1. slab model of the orthorhombic Pca21 Hf₀.₅Zr₀.₅O₂ (001) surface (free-standing, 6 cation layers), polar c axis, alternating Hf and Zr planes, 1×2 supercell, 3 OH⁻ adsorbed on the positive surface and 3 H⁺ on the negative surface per 53 Å² cell: r²SCAN+rVV10 (remark: not checked against measurements; sensitive to the arrangement of H) vacuum level at the polarization's positive face minus that at its negative face 0.65 eV
2. a-InGaZnO₄ at a low density of 5.24 g/cm³, O atom (bonded to 1 In, 1 Ga and 1 Zn; to 1 In and 2 Ga without the defect; 2.16 Å from the defect) at an O vacancy (charge +2; the missing O was bonded to 1 Ga and 3 Zn; nearest metals Zn at 1.8 Å, Ga at 2.0 Å, Zn at 2.8 Å, Zn at 2.8 Å and In at 3.5 Å): HSE06 on r²SCAN geometries (remark: such values missed their lab check; a learned potential made the glass; includes a lasting rearrangement of the glass) quadrupole coupling C_Q of ¹⁷O 5.41 MHz
3. [Co(NH₃)₃(OH)(H₂O)₂]2+ (solvent: water), octahedral structure, 2S + 1 = 1: ωB97M-V/SMD//B3LYP-D4 with 12 explicit outer waters total intrinsic atomic orbital charge on the outer waters 0.26 e
4. surface step [AlH₂(acac)]_ads → [AlH₂]_ads + [acac]_ads on the Al/Co-terminated (110) facet of CoAl, acac: acetylacetonate: rev-vdW-DF2 (remark: this method missed its lab check; a much lower path may exist) activation barrier from the adsorbed reactant 1.85 eV, energy of the transition state relative to the gas-phase reactant -1.64 eV
5. bare Si(100), with buckled dimers (p(2×2)), Cl atom (bonded to Zr; one of 2 alike) of intact adsorbed ZrCl4, coverage 0.85 per nm²: PBEsol ΔSCF on r²SCAN+rVV10 geometries (remark: not checked against measurements; partly dissociated, with a bond stretched by over 18%; at best metastable, as a reacted form is lower) core-level Cl 2p3/2 binding-energy shift (relative to Cl bonded to Zr in gaseous ZrCl4) -2.83 eV
6. In-Ga-Zn oxide (amorphous, 4:2:3 metal atomic ratio), O atom (bonded to 3 In and 1 Ga; 3.33 Å from the defect) at an O vacancy (charge 0; the missing O was bonded to 2 In and 2 Zn; nearest metals In at 1.7 Å, In at 2.2 Å, Zn at 2.2 Å, Zn at 2.6 Å and In at 3.4 Å): r2SCAN (remark: not checked against measurements; a learned potential made the glass; with the core hole its sign may differ) initial-state O 1s binding-energy shift (relative to its element's mean in the defect-free film) 0.14 eV, initial-state O 1s binding-energy shift (relative to the same atom without the defect) -0.23 eV
7. the gas-phase reaction Ru(tmm)(CO)2 + Si(OOH)(OSiH3)3 → RuH(OOSi(OSiH3)3)(tmm)(CO)2, second reactant: a molecular model of a hydroperoxide; surface modeled: silica; tmm: trimethylenemethane: ωB97X-D3(BJ) (remark: a species has a lower, rearranged form) H-O distance (broken bond, in the product) 2.37 Å, H-O Mayer bond order (broken bond, in the product) 0.03, Ru-H distance (new bond in the product) 1.64 Å, Ru-H Mayer bond order (new bond in the product) 0.60, Ru-O distance (new bond in the product) 2.05 Å, Ru-O Mayer bond order (new bond in the product) 0.52
8. SiH₂Cl₂ on clean Ta(110), coverage 0.81 per nm², reacted: split into SiH (on Ta), H (on Ta) and 2 × Cl (on Ta), 1 Si-H and 2 Si-Cl bonds opened: rev-vdW-DF2 (remark: the same calculation in r2SCAN+rVV10 missed its lab check) reactive adsorption energy from the gas (negative if exothermic) -5.66 eV
9. gas-phase dissociation Et2O⁺ → OEt⁺ (rearranged) + C2H5, parent molecule: diethyl ether: ωB97M-V//ωB97X-D3(BJ) (remark: not checked against measurements) dissociation energy at 0 K 0.46 eV
10. gas-phase reaction Rh(EtCp)(cod) → Rh(CH3)(cod) + cyclo[C(CH2)CHCHCHCH], cod: 1,5-cyclooctadiene: RPBE//PBE0-D3(BJ) (remark: not checked against measurements) reaction enthalpy at 298 K 220.5 kJ/mol
11. I atom elimination from InBr₂I upon gas-phase electron capture to leave the InBr₂⁻ anion: B2GP-PLYP-D3(BJ)//ωB97X-D3(BJ) (remark: not checked against measurements) thermochemical threshold energy at 0 K -0.72 eV
12. free pair of neutral barium and tantalum atoms, unrestricted formalism, lowest electronic state obtained: scalar-relativistic MP2 (remark: less sure, as one determinant describes the pair poorly; unlike r2SCAN's) net number of unpaired spins (2 Å apart) 1, net number of unpaired spins (2.2 Å apart) 1, net number of unpaired spins (2.4 Å apart) 3
13. (110)-oriented germanium in which every top surface atom carries one H atom, etch step (*Ge)(*GeH)2GeH + H2O(g) → (*Ge)(*GeH)2Ge(OH) + H2(g) (H2O replacing H), computational cell spanning 1.36 nm² in the surface plane: transition-state theory on HSE06-D3(BJ)//r²SCAN+rVV10 (remark: r2SCAN+rVV10 missed its lab check on barriers) log10 of the rate of crossing the barrier in s⁻¹ (from the gas at 1 Torr, per free site, 25 °C) -25.6, log10 of the rate of crossing the barrier in s⁻¹ (from the gas at 1 Torr, per free site, 250 °C) -13.5, log10 of the rate of crossing the barrier in s⁻¹ (from the gas at 1 Torr, per free site, 600 °C) -6.9, log10 of the rate constant of crossing the barrier in s⁻¹ (from the adsorbed state, 25 °C) -19.2
14. r-TiO₂ (rutile phase), P42/mnm film, (001) orientation, epitaxially clamped to RuO₂: HSE06 on r²SCAN+rVV10 geometries (remark: not checked against measurements) computed band gap 3.48 eV
15. bilayer of WSSe (S-W-Se from the bottom) on MoSSe (S-Mo-Se from the bottom) sliding from AbA BcB to AbA CaC stacking, stacking order: bottom → top, anions: uppercase, in-plane lattices: strained to match: LDA (remark: not checked against measurements) peak interlayer shear stress (out of AbA BcB stacking) 694 MPa
16. gas-phase reaction BiH2(iBu) → BiH2 + iBu: PBE0-D3(BJ) (remark: not checked against measurements) bond dissociation enthalpy at 298 K 190.4 kJ/mol, reaction entropy at 298 K and 1 bar 173 J/(mol K)
17. In-Ga-Zn oxide (amorphous, 1:2:1 metal atomic ratio), O atom (bonded to 2 In and 2 Ga; 2.73 Å from the defect) at an O vacancy holding two H (charge +2; as one H on metal and a hydroxyl; the missing O was bonded to 2 In, 1 Ga and 1 Zn; nearest metals Zn at 2.0 Å, Ga at 2.1 Å, In at 2.5 Å, In at 2.9 Å and Ga at 3.2 Å): LAK on r²SCAN geometries (remark: such values missed their lab check; a learned potential made the glass) quadrupole coupling C_Q of ¹⁷O -2.37 MHz
18. amorphous Al2O3 with 7.2 OH per nm², tricarbonyl(cycloheptatriene)molybdenum adsorbed on a full inhibitor layer of acetic acid (bound by AcOH + OH* → C2H3O2* + H2O; 5.4 per nm²), less one molecule per cell,, 1.11 nm² cell: transition-state theory on r²SCAN+rVV10 (remark: not checked against measurements; one patch of a glass that a learned potential made; the reference layer relaxed to a lower form; the slab has a lower form; with estimated vibrations) Arrhenius activation energy of molecular desorption (250 °C) 0.76 eV, log10 of the prefactor of molecular desorption in s⁻¹ (250 °C) 17.9, log10 of the rate constant of molecular desorption in s⁻¹ (150 °C) 8.9, log10 of the rate constant of molecular desorption in s⁻¹ (250 °C) 10.6, log10 of the rate constant of molecular desorption in s⁻¹ (350 °C) 11.8
19. am-In₂O₃, In atom (bonded to 4 O; to 5 O without the defect; 2.58 Å from the defect) at an O vacancy (charge 0; the missing O was bonded to 4 In; nearest metals In at 1.8 Å, In at 2.0 Å, In at 2.6 Å, In at 3.0 Å and In at 3.7 Å): LAK on r²SCAN geometries (remark: such values missed their lab check, which had only other elements; a learned potential made the glass; it may ionize in a larger cell) quadrupole coupling C_Q of ¹¹⁵In 284 MHz
20. clean monoclinic HfO₂(1̄11) surface, band of the C-H stretch of CH3 bonded to N (mixed with the symmetric C-H stretch of CH3 bonded to Si; the 2nd highest in wavenumber of 3 such; one mode per cell) at the reacting site after the step SiMe3(NMe2) → SiMe3* + NMe2*, cell covering 1.3 square nanometres: r²SCAN+rVV10 (remark: not checked against measurements; the product may have lower forms) infrared intensity (per cell, field normal to the surface) 19 km/mol
21. Al-doped polar orthorhombic (Pca2_1) ZrO₂ with Al on 6.25% of cation sites, compensating vacancies on 1.56% and uncompensated vacancies on 1.56% of the O sites, 0 GPa, one Zr₃₀Al₂O₆₂ quasirandom supercell, spatially uniform +P to −P switching, tetragonal pathway: r²SCAN+rVV10 (remark: not checked against measurements; a structure wasn't relaxed in its final electronic state) energy of the reversed state relative to the start, with the dopants left in place 61.0 meV per formula unit
22. α-quartz GeO2 (space group P3121), vacancy of O next to a vacancy of O, in its lowest form at each charge: DD-r²SCAN (remark: the supercell may bias an open shell's anisotropy; not checked against measurements) slope of the formation energy with tensile biaxial strain in the (001) plane (charge -1, Fermi level at the valence band top) 14 meV/%, slope of the formation energy with tensile strain under uniaxial stress along [100] (charge -1, Fermi level at the valence band top, minimum over orientations) 3 meV/%, slope of the formation energy with tensile strain under uniaxial stress along [100] (charge -1, Fermi level at the valence band top, maximum over orientations) 10 meV/%
23. a-InGaZnO (In:Ga:Zn = 2:1:1) with one O atom replaced by N, on a host O site, original nearest neighbours Zn (1.92 Å), Zn (2.02 Å), In (2.09 Å) and In (2.15 Å): HSE06 (remark: a learned potential made the glass; not checked against measurements, and a related check on crystals missed; a single hole may be bound too weakly; one site in one model) effective correlation energy U -0.53 eV
24. gaseous MoCl(OMe)⁺, cation of: chloro(methoxo)molybdenum: ωB97M-V//ωB97X-D3(BJ) ground-state spin multiplicity 4
25. NH₂ on the wurtzite ZnO(101̄0) facet, hydroxylated with 3.0 terminal and 3.0 bridging OH per nm² and carrying 3.0 H₂O per nm², associative (non-dissociative) adsorption at 0.75 nm⁻²: RPBE-D3//r²SCAN+rVV10 (remark: not checked against measurements) adsorption energy (negative if bound) -0.51 eV
26. CoSi₂ (space group Fm3̄m), randomly distributed C_Si substitutional defects, 2.9 defects per 100 lattice sites, i.e. 4% of the Si sublattice, static lattice, directionally averaged: PBEsol + Kubo-Greenwood (remark: not checked against measurements; many defects may have changed form on relaxing) residual resistivity 77.7 μΩ cm, residual resistivity per defect concentration 27 μΩ cm per % of sites
27. Fe on Mo's site beside a vacancy of S in free-standing monolayer 2H-MoS2: r²SCAN+rVV10 (remark: such values missed their lab check) transition level above valence band (-1/-2) 2.43 eV, transition level below conduction band (-1/-2) -0.67 eV, transition level relative to the vacuum level (-1/-2) -3.73 eV
28. Ru(0001) with one fcc-bound H atom per top-layer Ru atom, surface Ru atom (bonded to 2 H and 9 Ru; level with the adsorbate-free surface's top heavy atom) beside reacted O3 (split into H2O2 (with H2 from the slab, on Ru) and O (on Ru)), adsorption density 0.99 nm⁻²: RPBE ΔSCF on r²SCAN+rVV10 geometries (remark: other products may be lower) core-level Ru 3d5/2 binding energy (from the Fermi level, calibrated to one measured line) 279.73 eV, core-level Ru 3d5/2 binding-energy shift (relative to the substrate's own line) -0.27 eV
29. ZrO₂:Ti (Pca2₁, Ti on 6.25% of cation sites), (111) thin film, 0% epitaxial strain, one Zr₃₀Ti₂O₆₄ SQS supercell, lowest unconstrained path found for ferroelectric switching of 32 f.u.: r²SCAN+rVV10 volume per cation site (at the transition state) 33.76 Å³, computed band gap (at the transition state) 3.69 eV
30. dissociative ionization of gas-phase WF₂ by electron impact to give WF⁺ + F + 2e⁻: PBE0-D3(BJ)//ωB97X-D3(BJ) (remark: not checked against measurements; a ground state's spin is unsure) thermochemical threshold energy at 0 K 14.10 eV
31. the gas-phase dissociative electron attachment e⁻ + MoH(CO)3 → MoH(CO)2⁻ + CO: CCSD(T)//ωB97X-D3(BJ) (remark: not checked against measurements; a ground state's spin is unsure) thermochemical threshold energy at 0 K -0.31 eV
32. Nb_Mo-V_Te defect pair in a free-standing 2H-MoTe₂ monolayer: HSE06 (remark: not checked against measurements) binding energy (positive if they attract) (between neutral defects) 0.20 eV